DFT results

U2Cu4Bi5 intermetallic (space group I4/mmm); r2SCAN meta-GGA (remark: not the ground state); net magnetization 0.47 μB per atom
manganese cadmium gallium carbide (Mn4CdGaC2) (space group P-6m2); DFT (PBEsol); D(E) averaged from about 0.2 eV below to about 0.2 eV above EF 0.550 states/eV per atom; spin polarization around the Fermi energy -18.53 %; max. atomic spin moment ms 2.077 μB